According to WC, MoCo7 in P-6m2 has a DOS within ~0.2 eV of E_F of 0.918 states/eV per atom, a spin polarisation in the vicinity of the Fermi level of -27.85 % and a max. atomic spin moment m_s of 1.584 μ_B.
At the DFT-PBEsol level, Fr₃CuAg₂Bi₂ in P1̄ (P1̄ site ordering, fraction of unlike pairs = 33%) shows a v_L (polycrystal) of 1.798 km s⁻¹, a polycrystalline transverse sound velocity of 0.875 km s⁻¹ and a Debye temperature derived from elastic moduli of 87.48 K.